Computed values

crystal & symmetry & case & method & remark & specific surface energy [J m⁻²] \\
\hline
trigonal In6 Pt1 Sr2 (10-10) & P-3m1 & 17.1 Å film & DFT-r2SCAN & - & 0.54 \\
tetragonal Ga2 Hf2 Ti1 (100) & P4/mbm & 10.4 Å film & DFT-PBEsol & - & 2.38 \\
tetragonal Ag2 In2 Sn1 (100) & P4/mbm & 12.3 Å film & DFT-PBEsol & doubtful: the cells may differ in a second way, such as a distortion that only some of them made, so their differences needn't come from the stated change & 0.56 \\
Pd2AuAg2In2 & C2/m & (100) surface, 9.1 Å film & DFT-PBEsol & doubtful: the cells may differ in a second way, such as a distortion that only some of them made, so their differences needn't come from the stated change & 1.11 \\